With r2SCAN, we obtain for Sc₃Am(BO₃)₄ (space group No. 5) a nearest-neighbour bond length d(B–O) of 1.37 Å, a nearest-neighbour bond length d(Sc–O) of 2.06 Å and a nearest-neighbour bond length d(Am–O) of 2.38 Å. With r2SCAN, we obtain for Ge₇Si₉ (space group No. 6) a closest Si–Si contact distance of 2.35 Å and a nearest-neighbour bond length d(Ge–Si) of 2.38 Å. With r2SCAN, we obtain for Hf₃In (space group No. 139) a closest Hf–Hf contact distance of 3.05 Å and a nearest-neighbour bond length d(Hf–In) of 3.05 Å. With r2SCAN, we obtain for Pd₆GaSb₂ (space group No. 189) a nearest-neighbour bond length d(Pd–Ga) of 2.53 Å and a nearest-neighbour bond length d(Pd–Sb) of 2.64 Å.